Calculated properties

silicon dangling bond back-bonded to three N atoms with an H atom added, near the interface of Si<sub>3</sub>N<sub>4</sub> on the polar faces of Al<sub>0.25</sub>Ga<sub>0.75</sub>N, 5.1 Å into the amorphous Si3N4 from interface 2, the N face, (000-1), of Al0.25Ga0.75N against Si3N4
functional: r2SCAN meta-GGA
remark: one site in one model; a lower structure may be missing; a form with H as a separate proton is probably lower; not checked against measurements
energy gain on capture of a free H atom (positive if bound) without change of the charge state 0: 4.02 eV
binding energy with respect to free atomic hydrogen (positive if favorable) for a Fermi level at the Al<sub>0.25</sub>Ga<sub>0.75</sub>N valence band edge: 2.81 eV

(110)-oriented ZnF<sub>2</sub> surface, reaction Zn* + 2 F* + CF3COOH(g) → Zn vacancy + ZnF(CF3COO)(g) + HF(g) at a top Zn atom (originally bonded to 5 F), 1.65 nm² cell
functional: rev-vdW-DF2//r²SCAN+rVV10
remark: r2SCAN+rVV10 missed its lab check on which materials etch
net reaction energy per atom removed: 3.05 eV

dissociation of Ru(CO)<sub>5</sub>* into Ru(CO)<sub>4</sub>* and CO* on the Ru(0001) surface precovered with CO at 3.8 nm⁻², 1.59 nm² cell
functional: r²SCAN+rVV10//rev-vdW-DF2
remark: the same calculation in rev-vdW-DF2 missed its lab check on clean surfaces' barriers; a ligand is bound by another atom than usual; it may split as it lands; the saddle is mainly another motion than the bond's breaking
activation barrier relative to the adsorbed reactant: 0.10 eV

AlH<sub>2</sub>Cl on Al-terminated D0₂₃-ZrAl<sub>3</sub>(110)
functional: optB88-vdW//rev-vdW-DF2
remark: the same calculation in rev-vdW-DF2 missed its lab check
binding energy to the surface (negative if bound): -2.09 eV
formation energy referenced to solid Al and gas-phase HCl and H<sub>2</sub>: -2.48 eV

HfO2, recoiling O atom, monoclinic baddeleyite structure, axes a < b < c, β = 99°, bonded to 3 Hf, 192-atom cell at 0 K, kicked along [1 -0.98 0.34], 17° from pointing at a bonded neighbour, on a line that passes 0.6 Å from the Hf atom 2.0 Å ahead
functional: r²SCAN molecular dynamics
remark: this method missed its lab check in oxides; the pseudopotentials are a few % off in the closest collision
E<sub>d</sub> (any lasting lattice damage): 41.0 eV
minimum recoil energy to create a vacancy–interstitial pair of either the recoiling atom or another atom: 41.0 eV

a regular Si-N bond near the interface of nitrided SiO2 on the polar faces of 4H-SiC, 0.3 Å into the amorphous SiO2 from interface 1, the Si face, (0001), of 4H-SiC against nitrided SiO2, total charge 0, reaction: Si-N + HF → Si-F + H-N
functional: HSE06 hybrid DFT
remark: one path at one site in one model; an end point may not be fully relaxed; more than one step, with one saddle converged; the path dips below its start; not checked against measurements
forward reaction barrier: 1.30 eV

amorphous InGaZnO<sub>4</sub> slab bearing 6.9 OH per square nanometer of surface, band of the O-H stretch of OH bonded to Ga (one mode per cell) at the reacting site before the step O-SiH2(NEt2)* + H2O → O-SiH2(OH)* + HNEt2 (earlier: SiH2(NEt2)2 binds at O-H and loses NEt2 as HNEt2), 1.2 nm² cell
functional: DFT (PBEsol)
remark: not checked against measurements; one small patch, and a learned potential made the glass; rough, from few k-points
infrared band strength per cell, summed over the two in-plane axes: 60 km/mol

(001)-oriented polar orthorhombic Hf<sub>0.5</sub>Zr<sub>0.5</sub>O<sub>2</sub> (space group Pca2_1) between short-circuited oxygen-terminated RuO<sub>2</sub>(100) electrodes, 8 cation planes thick, ordered alloy, rutile RuO2 strained to fit the film, abrupt single-domain model, polarization counted from cubic fluorite, with 1 O removed for each outermost cation at its top interface, polarized toward the top interface, at the interface that the polarization points away from
functional: r²SCAN+rVV10
remark: not checked against measurements; an electrode reconstructed; the film reconstructed here
surface density of contacts between the film's O and the electrode's Ru: 7.6 per nm²
length of the shortest contact between oxygen in the film and ruthenium in the electrode: 1.82 Å
avg. contact length, film O to electrode Ru: 1.91 Å
surface density of contacts between the film's Hf and the electrode's O: 6.3 per nm²
length of the shortest contact between hafnium in the film and oxygen in the electrode: 2.12 Å
avg. contact length, film Hf to electrode O: 2.35 Å

cassiterite (SnO<sub>2</sub>), (Ga<sub>Sn</sub>–Ta<sub>Sn</sub>) defect complex, charge +1, spin 1/2, about Cs symmetry, nucleus: O with 1 Ga at 2.16 Å and 2 Sn at 2.19 to 2.21 Å, with the most spin
functional: r²SCAN on HSE06 geometries
remark: in a test radical the isotropic part was over 25% off the all-electron value
Fermi contact hyperfine coupling a<sub>iso</sub> of ¹⁷O: -84.9 MHz
anisotropic ¹⁷O hyperfine coupling constant b (A∥ = a + 2b): -106 MHz

zinc-blende AlAs in F-43m, vacancy of As next to interstitial H, charge -1, Cs symmetry
functional: PBEsol at r²SCAN's lattice
shortest defect bond length d_H-Al from a single-k-point calculation in the 64-site supercell: 1.656 Å

indium zinc oxide (amorphous, 2 In per 1 Zn), O atom (bonded to 3 In and 1 Zn; 3.41 Å from the defect) at interstitial H (charge -1; as a hydroxyl; nearest metals In at 2.4 Å, In at 2.6 Å, Zn at 2.7 Å, Zn at 2.7 Å and In at 2.8 Å)
functional: LAK on r²SCAN geometries
remark: such values missed their lab check; a learned potential made the glass; it may ionize in a larger cell; metals trap two of the electrons, and in HSE06 such forms are almost never as stable as charge +1
¹⁷O QCC (C_Q): -1.38 MHz

HF-treated Si(110) (starting termination of one H per top Si, uptake of 3.2 HF per nm²), recoil ejection of SiF3 from the surface, kick along the outward normal to the group SiF3 as a whole, which has 1 Si-Si bond to the surface and whose Si lies 0.97 Å below the highest atom, 1.25 nm² cell at 0 K
functional: r²SCAN molecular dynamics
remark: this method missed its lab check on differences between elements' cohesive energies; the threshold for a recoil of one of its atoms alone could be quite different
E<sub>th</sub> for recoil ejection: 5.44 eV
E<sub>th</sub>(recoil)/E<sub>removal</sub>(frozen atoms): 1.68

amorphous phase of In-Ga-Zn-O with 3:1:2 cation stoichiometry, O atom (neighbours Ga at 1.92 Å (which has 5 O), Zn at 2.07 Å (4 O), In at 2.14 Å (5 O), Zn at 2.22 Å (5 O)), defect-free, quenched sample 6, 1 eV broadening, energy scale calibrated to ZnO's measured peak
functional: r²SCAN with a full core hole
remark: such values missed their lab check; a learned potential made the glass
oxygen K-edge XAS onset (0.25 Mb cross-section threshold): 531.93 eV
centroid energy of the O K-edge absorption spectrum between 528 and 548 eV: 538.18 eV
O K-edge XAS peak position (1st of 3 peaks): 535.1 eV
energy of the 2nd of 3 peaks in the O K-edge XANES: 539.8 eV
O K-edge photoabsorption peak location (no. 3 of 3): 546.2 eV

am-Ga<sub>2</sub>O<sub>3</sub>, O atom (neighbours Ga at 1.86 Å (which has 4 O), Ga at 1.86 Å (4 O), Ga at 1.93 Å (4 O)), defect-free, quenched sample 6
functional: LAK ΔSCF on r²SCAN geometries
remark: not checked against measurements; a learned potential made the glass
O 1s core-level binding energy shift relative to the O average in the defect-free film: 0.64 eV

β-Si<sub>3</sub>N<sub>4</sub>(0001) with surface densities of 6.0 nm⁻² for NH<sub>2</sub> and 6.0 nm⁻² for NH, band of the Si-N stretch of NH2 bonded to Hf and Si (mixed with the motion of the slab's own bonds; 5 modes per cell) at the reacting site before the step N-HfCl3* + NH3 → N-HfCl2(NH2)* + HCl (earlier: HfCl4 binds at N-H and loses Cl as HCl), 1.5 nm² cell
functional: r²SCAN+rVV10
remark: such values missed their lab check in r2SCAN+rVV10
intensity-weighted centroid of the harmonic frequencies: 791 1/cm
harmonic vibrational frequency upon H-to-D isotopic substitution: 761 1/cm

dangling bond of Ge3≡Ge• type near the Ge(001)/SiO<sub>2</sub> interface, 1.1 Å into the Ge from interface 2, total charge 0, reaction: Ge• + HF → Ge-F + H
functional: r²SCAN+rVV10
remark: one path at one site in one model; not checked against measurements
initial-state energy relative to the isolated neutral dangling bond and gas-phase HF: -0.52 eV
ΔE<sub>FS</sub> vs. DB⁰ + HF(g): 1.30 eV
ΔE(∞), reactants and products each at infinite separation: 1.43 eV